{"compound": "gas-phase dissociation Se(iPr) → Se + iPr", "method": "PBE0-D3(BJ)//ωB97X-D3(BJ)", "remark": "not checked against measurements", "bond dissociation energy at 0 K [eV]": 2.54}
{"compound": "aqueous oxidation of the Si-B bond of SiH2(OH)-BH3⁻ (a cluster model of boron-doped silicon) by HO2⁻", "system": "3 additional explicit water molecules, 1 M etchant, single-step oxidation", "method": "DLPNO-CCSD(T)/CBS//B3LYP-D4 plus ωB97M-V/SMD solvation", "remark": "this method missed its lab check; continuum solvation is poor at so high a charge", "Gibbs energy barrier at 25 °C (largest rise from the reactants or any minimum reached first) [kJ/mol]": 76.1, "log10 of the Eyring rate per bond in s⁻¹ (25 °C, 1 mol/L of etchant)": -0.5}
{"compound": "the gas-phase reaction HfCpCl3 + Si(CH3)(OSiH3)3 → Hf(CH3)CpCl2 + SiCl(OSiH3)3", "system": "second reactant: a molecular model of a methyl; surface modeled: a low-k organosilicate", "method": "ωB97M-V//ωB97X-D3(BJ)", "remark": "not checked against measurements", "reaction enthalpy at 298 K [kJ/mol]": 100.9, "Gibbs energy of reaction at 100 °C and 1 bar [kJ/mol]": 92.9, "Gibbs energy of reaction at 200 °C and 1 bar [kJ/mol]": 91.4, "Gibbs energy of reaction at 300 °C and 1 bar [kJ/mol]": 89.9, "Gibbs energy of reaction at 400 °C and 1 bar [kJ/mol]": 88.4}
{"compound": "gaseous InHFCl⁺", "system": "doublet, cation of: chlorofluorohydridoindium", "method": "ωB97X-D3(BJ)", "harmonic wavenumber (mode 1 of 6 in ascending order) [cm-1]": 66, "harmonic wavenumber (mode 2 of 6 in ascending order) [cm-1]": 179, "harmonic wavenumber (mode 3 of 6 in ascending order) [cm-1]": 443, "harmonic wavenumber (mode 4 of 6 in ascending order) [cm-1]": 450, "harmonic wavenumber (mode 5 of 6 in ascending order) [cm-1]": 686, "harmonic wavenumber (mode 6 of 6 in ascending order) [cm-1]": 2079}
{"compound": "isolated neutral Sr–Sb atom pair", "system": "lowest-lying state found, measured from the free-atom dissociation limit", "method": "scalar-relativistic CCSD(T)", "remark": "not checked against measurements", "interaction energy (0.9 Å apart) [eV]": 372.3, "interaction energy (1 Å apart) [eV]": 243.1, "interaction energy (1.1 Å apart) [eV]": 164.4, "interaction energy (1.2 Å apart) [eV]": 113.6, "interaction energy (1.3 Å apart) [eV]": 78.98, "interaction energy (1.4 Å apart) [eV]": 54.94}
{"compound": "polar orthorhombic (Pca21) Hf0.5Zr0.5O2 with Y on 6.25% of the cation sites and compensating vacancies on 1.56% of the O sites", "system": "(111) film at +2% biaxial strain, one quasi-random Hf15Zr15Y2O63 cell, uniform polarization reversal with the polar and spacer layers swapping roles", "method": "DFT (LDA)", "remark": "not checked against measurements", "switching barrier [meV per formula unit]": 24.7, "energy of the reversed state relative to the start, with the dopants left in place [meV per formula unit]": 11.7, "spontaneous polarization (half the charge switched along c) [μC/cm²]": 45.5}
{"compound": "(0001) face of beta-Si3N4 carrying 6.0 NH2 and 6.0 NH groups per square nanometer", "system": "etch step (*N)2(*NH)GeF + HF(g) → (*N)2GeF2···*NH2 (HF adding across the Ge-N back bond (to *NH); Ge in place of the reacting Si atom), in-plane cell area of 1.50 nm²", "method": "r2SCAN+rVV10", "zero-point correction to the activation barrier (from the adsorbed state) [eV]": 0.03, "zero-point correction to the transition-state energy (relative to the separated reactants) [eV]": 0.09, "zero-point correction to the adsorption energy before reaction [eV]": 0.06, "zero-point correction to the reaction energy (from the separated reactants to the product) [eV]": 0.14}
{"compound": "bare Cu(111) surface", "system": "reaction Si2Cl6 → Si(SiCl3)Cl2* + Cl* at a full inhibitor layer of butanethiol (bound by BuSH → C4H9S* + ½ H2; 6.1 per nm²), less one molecule per cell,, supercell area of 1.48 nm²", "method": "optB88-vdW//r2SCAN+rVV10", "remark": "not checked against measurements; a product has no bond to the surface, and might desorb", "reaction energy (from the separated reactants to the adsorbed products) [eV]": 0.10}